DFT results

Formula  Case  Theory  Remark  Segregation energy from the film's middle (negative if favorable) [eV per Si]
slab model of the tetragonal Hf0.5Zr0.5O2 (101) surface (P42/nmc, free-standing, 6 cation layers)  indexed on a 3.6 × 3.6 × 5.2 Å cell, Hf and Zr in alternate planes, bare, doped with 1 Si for Hf per 45 Å² cell, dopants in the outermost cation layer  LDA on r2SCAN+rVV10 geometries  the same calculation in r2SCAN+rVV10 missed its lab check; the doped film is only metastable  -0.017